Computed values

[PBE+U] Fe6ZnO8 in Fm-3m: formation energy = -1.4 eV per atom
[MACE-MPA-0 (machine-learned potential)] Si3GeSn2 in Cm: shear modulus (VRH average) = 25.66 GPa, E_VRH = 67.82 GPa
[optB88-vdW] CrMn3O8 in C2/m (remark: doubtful: it includes the strain energy of another functional's geometry): formation energy = -2.2 eV per atom
[MACE-MPA-0 (machine-learned potential)] NbTiO4 in P21/c (remark: without LO-TO splitting): top zone-centre optical mode = 576 1/cm
[PET-MAD-S 1.6 (machine-learned potential)] ZnGeN2 in R3m: C44 = 78.61 GPa
[PBE] rhombohedral GaO3Sc in R3c, under uniaxial strain of +1.6% in the [11-20] direction: average volume per atom = 11 Å^3/atom
[PBEsol] tetragonal Al2Cu in P4/mmm: formation energy = 0.0 eV per atom [measured: Al2Cu (I4/mcm): formation enthalpy = -9.75 kcal/mol (298 K)]
[PBE] monoclinic Al2AsGa2N3 in Cm, under uniaxial strain of -1.5% in the [001] direction: longest center-to-vertex distance in the As coordination polyhedron = 2.305 Å, mean strain normal to the load axis = 0.388 %
[HSE06] tetragonal K2O7Zn6 in P42/mnm, (100) plane strained biaxially by -1.5%: theoretical lowest direct band-gap energy E_dir = 2.497 eV
[PET-OMat-S (machine-learned potential)] monoclinic GaInTe4Zn in C2, (001) plane strained biaxially by +1.5%: average volume per atom = 34 Å^3/atom
[PBE] monoclinic CO8Si3 in C2/m: mean C-site bond distance (CN = 6) = 1.724 Å
[PET-OMAD-S (machine-learned potential)] tetragonal ordered W0.5Mo0.5S3 in P4/mmm, pressurized to 4 GPa: average volume per atom = 24 Å^3/atom